{"formula": "gaseous Ni(OAc)2", "xc": "PBE0-D3(BJ)", "remark": "a ground state's spin is unsure", "shortest Ni-O bond length (center to ligand) [Å]": 1.968, "maximum Ni-O distance between the central atom and its ligands [Å]": 2.002, "IAO partial charge of the central Ni atom [e]": 1.28, "atoms-in-molecules (AIM) charge of the central Ni atom [e]": 1.28}
{"formula": "rutile TiO2 with 4 Si for Ti in 8 formula units", "case": "one quasi-random cell, stress-free, space group Cm, the ideal rutile cell's axes a ≤ b, single domain at 0 K and fixed strain", "xc": "DFT (PBEsol)", "remark": "the same calculation in r2SCAN+rVV10 missed its lab check; the cell is polar, so this may be a frozen ferroelectric's response; undoped rutile TiO2 comes out much too soft", "lowest principal static dielectric constant": 28.2, "second-largest eigenvalue of the total (electronic + ionic) dielectric tensor": 32.7, "largest principal static dielectric constant": 44.6}
{"formula": "polar o-ZrO2 co-doped on the cation sublattice with Y (6.25%) and Ta (6.25%)", "case": "clamped to the polar phase's (001) plane at 0% biaxial strain, in its own lowest orientation, one quasi-random Zr28Y2Ta2O64 cell", "xc": "HSE06 on r2SCAN+rVV10 geometries", "remark": "not checked against measurements", "highest occupied energy level vs. that of the ferroelectric Pca2_1 film, aligned on the anions [eV]": 0.00, "E_CBM − E_CBM(polar Pca21 film), aligned at the anions [eV]": 0.00}
{"formula": "hexagonal Ru", "sg": "P63/mmc, No. 194", "case": "Ru vacancy at the coherent twin boundary on (10-11)", "xc": "RPBE on r2SCAN geometries", "remark": "not checked against measurements", "E_seg at the tighter in-plane site of the fault, negative for binding [eV]": -0.677}
{"formula": "TiO2 (anatase, 8 f.u.) with Sc on 2 of the Ti sites and 2 Li in interstitial positions", "case": "lowest arrangement found, stress-free, space group P-1, the ideal anatase cell's axes a ≤ b", "xc": "r2SCAN+rVV10", "remark": "this method missed its lab check; functionals give different space groups", "frequency of the soft mode polarized along a [cm⁻¹]": 82, "soft phonon frequency for polarization along b [cm⁻¹]": 96, "soft-mode frequency (E ∥ c) [cm⁻¹]": 351, "soft-mode share of the a-axis lattice permittivity": 0.14, "soft-mode fraction of the ionic dielectric constant along b": 0.80, "ratio of the soft-mode dielectric strength to the ionic permittivity along c": 0.22}
{"formula": "sapphire (Al2O3)", "case": "C_Al, neutral, 1 unpaired electron, C relaxed off the site", "xc": "HSE06 hybrid DFT", "carbon–oxygen separation (3 closest O atoms neighbouring C or its initial position) [Å]": 1.40, "C–O stretching force constant for the 3 nearest O atoms among the neighbors of C and of its initial site [eV/Å²]": 17.0, "distance r(C–O) to the 4th–6th closest O (counting the neighbours of C and those of its starting position) [Å]": 2.62, "C–O stretching force constant for the 4th to 6th nearest O among the neighbors of C and of its initial site [eV/Å²]": 0.1}
{"formula": "Si-I", "case": "Cr_i diffusion, path: the lowest for long-range travel, charge +1", "xc": "HSE06 hybrid DFT", "migration barrier [eV]": 0.76}
{"formula": "aqueous half-reaction [RuO2F(OH)(H2O)] + H2O + 2 H⁺ + 2 e⁻ ⇌ [RuF(OH)3(H2O)2]", "xc": "r2SCAN-D4/SMD//B3LYP-D4 with no outer waters", "remark": "the same calculation in ωB97M-V/SMD missed its lab check; the method's mean absolute error on like measurements is 0.26 V", "standard electrode potential relative to the standard hydrogen electrode (SHE) [V]": 0.82}
{"formula": "(001)-oriented polar orthorhombic HfO2 film (space group Pca2_1) between two short-circuited RhAl(110) electrodes", "case": "8 cation planes thick, CsCl-type RhAl strained to fit the film, abrupt single-domain model, polarization counted from cubic fluorite, at the interface that the polarization points toward", "xc": "r2SCAN+rVV10", "remark": "not checked against measurements", "d(outermost film cations–first electrode plane) [Å]": 2.54, "buckling of the interfacial electrode plane [Å]": 0.42, "net Bader charge on the half of the electrode adjacent to the interface [e/nm²]": -0.61, "average Bader charge of the film's outermost O atoms [e]": -1.34, "max. height of film O above the film's terminating cation layer [Å]": 0.68}
{"formula": "non-crystalline InGaZnO4 formed by cooling at 3 kelvin per picosecond", "case": "Zn atom (bonded to 4 O; 2.69 Å from the defect) at an O vacancy (charge +2; the missing O was bonded to 1 In and 2 Ga; nearest metals Ga at 2.4 Å, Zn at 2.7 Å, Ga at 2.7 Å, In at 2.8 Å and Zn at 2.8 Å)", "xc": "HSE06 on r2SCAN geometries", "remark": "such values missed their lab check; a learned potential made the glass", "zinc-67 quadrupolar coupling C_Q [MHz]": 32.2}
{"formula": "Ge dangling bond back-bonded to three Ge atoms near the HfO2/Ge(001) interface", "case": "0.7 Å into the Ge from interface 2, the lower (001) face of Ge against HfO2, total charge +1, reaction: Ge-H + H on an anion → bare Ge + H2", "xc": "r2SCAN meta-GGA", "remark": "one path at one site in one model; the H2 is bound to the site; a doubtful saddle; no saddle lies above both ends; not checked against measurements", "E_TS − E_IS [eV]": 2.24}
{"formula": "gaseous TaCl4(NEtMe)", "case": "name: tetrachloro(ethylmethylamido)tantalum", "xc": "ωB97X-D3(BJ)", "largest Cl–Ta–N bond angle [deg]": 109}
{"formula": "gas-phase dissociative electron attachment e⁻ + SnH3Me → SnH3⁻ + CH3", "xc": "ωB97M-V//ωB97X-D3(BJ)", "remark": "not checked against measurements", "thermochemical onset at 0 K [eV]": 1.06}
{"formula": "ScF3(100) at its fivefold site", "case": "reaction Sc* + 3 F* + 2 Si(CH3)3(OCH3)(g) → Sc vacancy + ScF(OCH3)2(g) + 2 SiF(CH3)3(g) at a top Sc atom (originally bonded to 5 F), 1.62 nm² cell", "xc": "ωB97M-V//r2SCAN+rVV10", "remark": "r2SCAN+rVV10 missed its lab check on which materials etch; the vacancy's form may be peculiar to r2SCAN+rVV10", "overall reaction energy per atom removed [eV]": 5.44}
{"formula": "a-InGaZnO (In:Ga:Zn = 1:3:6)", "case": "Ga atom (bonded to 5 O at 1.83 to 2.21 Å), defect-free, quenched sample 2", "xc": "r2SCAN meta-GGA", "remark": "such values missed their lab check; a learned potential made the glass", "⁷¹Ga NMR quadrupolar coupling parameter C_Q [MHz]": -22.5, "EFG tensor asymmetry": 0.74}
{"formula": "the gas-phase dissociation GaH2(AsH3)⁻ → GaH2⁻ + AsH3", "xc": "ωB97M-V//ωB97X-D3(BJ)", "remark": "not checked against measurements", "energy change on dissociation at 0 K [eV]": 0.24}
{"formula": "a single Mo adatom on Ta(110) with Sb in a quarter of its top layer", "xc": "DFT (PBEsol)", "remark": "the same calculation in r2SCAN+rVV10 missed its lab check on metal adatoms; the adatom is metastable, as it's lower once it enters or rearranges the surface; the adatom is partly embedded, or the surface buckles under it; the added element's arrangement is assumed", "adsorption energy referenced to the isolated gas-phase atom (negative if bound) [eV]": -5.353}
{"formula": "hydroxylated m-ZrO2(-111) with 4.5 bridging OH groups per nm²", "case": "reaction O-Hf(NEtMe)3* + H2O → O-Hf(NEtMe)2(OH)* + HNEtMe (co-reactant's ligand exchange; following O-H* + Hf(NEtMe)4 → O-Hf(NEtMe)3* + HNEtMe; the grafted Hf is bonded to two O of the surface), 1.33 nm² cell", "xc": "RPBE//r2SCAN+rVV10", "remark": "not checked against measurements", "adsorption energy prior to reaction, negative for binding [eV]": -0.51, "reaction energy with both reactants and products at infinite separation [eV]": -1.16, "reaction energy at the most stable site found, from separated reactants to separated products [eV]": -1.65, "reaction energy to the adsorbed product state, referenced to the separated reactants, before desorption [eV]": -0.35, "desorption energy of the gaseous product [eV]": -0.82}
{"formula": "pristine iridium (111) substrate", "case": "C atom (in C4H10NSi; bonded to 3 H and C; one of 2 alike) of reacted SiH3(NEt2) (split into C4H10NSi (on Ir) and 3 × H (on Ir)), coverage 0.98 per nm²", "xc": "r2SCAN+rVV10", "remark": "other products may be lower", "internuclear distance of the carbon-hydrogen bond [Å]": 1.09, "d_C-C [Å]": 1.52, "z − z(top heavy atom of the adsorbate-free surface) [Å]": 4.2}
{"formula": "vacant O site near the boundary between non-crystalline HfO2 and non-crystalline InGa3Zn2O8", "case": "2.6 Å into the amorphous InGa3Zn2O8 from interface 2, at a site bonded to 1 Ga + 1 In + 1 Zn", "xc": "HSE06 hybrid DFT", "remark": "one site in one model; one charge is only metastable; the glass itself may hold the carrier; not converged with the cell's size; a lower structure may be missing; this method missed its lab check", "(+2/+1) charge transition level above the VBM of amorphous InGa3Zn2O8 [eV]": 3.59, "E_c − E(+2/+1), amorphous InGa3Zn2O8 [eV]": -0.73, "(+2/+1) charge transition level above the VBM of amorphous HfO2 [eV]": 3.45, "E_c − E(+2/+1), amorphous HfO2 [eV]": 2.11, "(+2/0) charge transition level above the VBM of amorphous InGa3Zn2O8 [eV]": 2.98, "E_c − E(+2/0), amorphous InGa3Zn2O8 [eV]": -0.12}
{"formula": "P(CH3)3(ads) on Cu(111)", "xc": "r2SCAN+rVV10//rev-vdW-DF2", "remark": "the same calculation in rev-vdW-DF2 missed its lab check", "E_ad (negative = bound) [eV]": -1.77, "reaction energy to form it from the gases CH4, PH3 and H2 [eV]": -0.27}
{"formula": "an isolated pair of neutral Pd and Cs atoms", "case": "lowest electronic state found, positive if the Cs end is positive", "xc": "scalar-relativistic r2SCAN", "electric dipole moment at an internuclear distance of 2.4 Å [D]": 6.61}
{"formula": "Si-C bond breaking by aqueous N(CH3)4⁺ OH⁻ etchant in the Si(OSiH3)3-CH3 cluster model of low-k carbon-doped oxide", "case": "3 further explicit waters, etchant at 1 mol/L, its parts already together, associative path", "xc": "LC-ωPBE-D3(BJ)/SMD//B3LYP-D4", "remark": "this method missed its lab check", "Δ‡G at 25 °C (greatest increase from the reactants or any preceding local minimum) [kJ/mol]": 138.2, "log10 k (Eyring, per bond, k in s⁻¹, 25 °C, 1 M preassociated etchant)": -11.4}
{"formula": "C2H4/RuAl(100) (Al-terminated)", "xc": "rev-vdW-DF2", "ΔZPE_ads [eV]": 0.01, "Bader charge on the adsorbate (net) [e]": -1.44, "ΔΦ (after minus before adsorption) at one adsorbate per 1.07 nm² [eV]": 0.56, "harmonic ν_max of the adsorbate [cm⁻¹]": 2935}
{"formula": "MoOCl3 adsorbed on Mo/N-terminated β-Mo2N(001)", "xc": "detailed balance with unit sticking on optB88-vdW//rev-vdW-DF2", "remark": "the same calculation in rev-vdW-DF2 missed its lab check on binding energies", "log10 of the desorption rate constant in s⁻¹ at 200 °C": -39.2, "log10 of the desorption rate constant in s⁻¹ at 300 °C": -28.9, "log10 of the desorption rate constant in s⁻¹ at 400 °C": -21.7}
{"formula": "aqueous cleavage of the B-N bond of B(NH2)(OH)-NHB(NH2)2 (a cluster model of boron nitride) by acid hydrolysis with H3O⁺", "case": "3 further explicit waters, etchant at 1 mol/L, associative path", "xc": "r2SCAN-D4/SMD//B3LYP-D4", "remark": "this method missed its lab check; probably overstates the barrier, as another protonated group would leave first", "Δ‡G at 25 °C (greatest increase from the reactants or any preceding local minimum) [kJ/mol]": 33.9, "log10 k (Eyring, per bond, k in s⁻¹, 25 °C, 1 M etchant)": 6.9}
{"formula": "inward diffusion of P at the Al/Ir-terminated IrAl(110) surface", "case": "2.0 P atoms/nm², from its most stable site on the surface to that 2.15 to 4.3 Å deep", "xc": "rev-vdW-DF2", "remark": "not checked against measurements; a whole plane shifted sideways, so it may depend on the slab's size; a lower route may have been missed; rough, as the saddle is mainly a motion of other atoms; the saddle leads to a state with a displaced host atom", "ν_0(300 °C) [s⁻¹]": 1.5e+12}
{"formula": "monoclinic Ga2O3", "case": "C_i, charge 0, on the O site with 3 Ga at 1.84 to 1.94 Å, atom: Ga with 1 C at 1.97 Å and 5 O at 1.97 to 2.23 Å, 2.0 Å from the defect", "xc": "r2SCAN meta-GGA", "Ga Bader charge q (ground state) [e]": 1.82, "Ga Bader charge variation ΔQ with respect to the perfect lattice [e]": -0.18}
{"formula": "amorphous Si3N4 with surface densities of 4.3 NH2 and 4.3 NH per nm²", "case": "reaction Ru(dmbd)(CO)3 → Ru(dmbd)(CO)2* + CO (Ru(dmbd)(CO)3 = tricarbonyl(2,3-dimethylbutadiene)ruthenium) at a full inhibitor layer of acetic acid (bound by AcOH + NH2* → C2H3O2* + NH3; 4.3 per nm²), 1.16 nm² cell", "xc": "optB88-vdW//r2SCAN+rVV10", "remark": "not checked against measurements; its edge-sharing tetrahedra may be unusually reactive; one patch of a glass that a learned potential made; the slab has a lower form", "reaction energy to the fully separated products, referenced to the separated reactants [eV]": 1.68}
{"formula": "rearranged form of bare C54-TiSi2(001), after adsorbing 15.3 H per nm²", "case": "reaction H(g) → H(surface), 1.57 nm² cell", "xc": "rev-vdW-DF2//r2SCAN+rVV10", "remark": "not checked against measurements; a rebuilt layer, which a real surface needn't reach", "mean ΔE_rxn from zero up to this coverage [eV]": -2.58}
{"formula": "the gas-phase dissociative electron attachment e⁻ + Ru(O2CH)2 → Ru(O2CH) + O2CH⁻", "xc": "CCSD(T)//ωB97X-D3(BJ)", "remark": "not checked against measurements", "thermochemical onset at 0 K [eV]": 1.15}
{"formula": "MoF2(a) → MoF(a) + F(a) on the Mo(110) facet", "xc": "rev-vdW-DF2", "TS Mo···F distance (bond cleavage) [Å]": 2.29, "magnitude of the imaginary vibrational wavenumber at the saddle point, slab kept rigid [cm⁻¹]": 70, "Bader charge on the adsorbate in the transition state (net) [e]": -0.64, "zero-point vibrational energy correction to the forward reaction barrier [eV]": -0.03}